Calculated properties

Within r²SCAN, Nb₆Mo₅Ru (Immm) is found to have a net magnetic moment μ of 0.00 μB/atom.
Within r²SCAN, Sr₂Au₃Bi (Pmmn) is found to have a net magnetic moment μ of 0.00 μB/atom.
Within r2SCAN+D4, SiS₂ (silicon(IV) sulfide) (P2₁/c) is found to have a net magnetic moment μ of 0.00 μB/atom.
Within r²SCAN, Sc3Si2 (P4/mbm) (remark: the magnetic order is undecided) is found to have a net magnetic moment μ of 0.12 μB/atom.
Within r²SCAN, ScNbPd2Sn2 (R3m) is found to have a net magnetic moment μ of 0.00 μB/atom.
Within r2SCAN+U, ZnNiGeO₄ (P4₁22) is found to have a net magnetic moment μ of 0.00 μB/atom.
La₂MgGeO₆ (P2₁/c) was studied in PBEsol, where its net magnetic moment μ equals 0.00 μB/atom.
Ni8AlSi2 (R-3c) was studied in r²SCAN, where its net magnetic moment μ equals 0.00 μB/atom.
Sr₄TiN₄ (P1̄) was studied in HSE06, where its net magnetic moment μ equals 0.00 μB/atom.
NaLa5Mg4W4O24 (Cm) was studied in r2SCAN+rVV10, where its net magnetic moment μ equals 0.00 μB/atom.
Sb2OSe2 (C2/m) was studied in HSE06+D3, where its net magnetic moment μ equals 0.00 μB/atom.
Within HSE06, In₂WO₆ (P4₂/mnm) is found to have a net magnetic moment μ of 0.00 μB/atom.
Zn2VN3 (Cmc21) was studied in r²SCAN, where its net magnetic moment μ equals 0.00 μB/atom.
Within r²SCAN, Al₂SiSe (I4̄2d) is found to have a net magnetic moment μ of 0.00 μB/atom.
Within r²SCAN, SrTe3O8 (P42/m) is found to have a net magnetic moment μ of 0.00 μB/atom.
Within r2SCAN+rVV10, TlHfTe₂ (R3̄m) is found to have a net magnetic moment μ of 0.00 μB/atom.